Simulation summary

compound  symmetry  case  method  remark  result
FeCoPdPtB4  P1  2 + 2 superlattice  LDA  -  mean distance from Pd to its 4 nearest neighbours 2.221 Å
ScBiSe2Te  -  sheet  HSE06  -  calculated smallest direct gap 1.261 eV
Mo<sub>2</sub>W<sub>2</sub>S<sub>4</sub>Se<sub>3</sub>Te  Pm, #6  SL with (m, n) = (2, 2)  LDA  -  hole mass (harmonic mean over directions) 0.930 m_e
Hf<sub>2</sub>PdZn  P4/mmm, #123  -  PBEsol  -  density of states within about 0.4 eV of the Fermi level 0.764 states/eV per atom
ScVSi<sub>2</sub>  Pmn2<sub>1</sub>, #31  -  LDA  doubtful: it includes the strain energy of another functional's geometry  formation energy -0.7 eV per atom
LaPt<sub>2</sub>GeSi  P4/nmm, #129  -  PBE  -  lattice constant a 4.361 Å; lattice constant c 10.06 Å; density 10.93 g/cm³; mean distance to the nearest neighbour 2.659 Å; mean distance from Ge to its 5 nearest neighbours 2.566 Å
Hg<sub>2</sub>PbGeO<sub>6</sub>  R-3, #148  SL with (m, n) = (1, 1)  MACE-MPA-0 (machine-learned potential)  -  bulk modulus 142 GPa
Ni<sub>2</sub>InSb  Pmn2<sub>1</sub>, #31  -  PBE  -  formation energy -0.2 eV per atom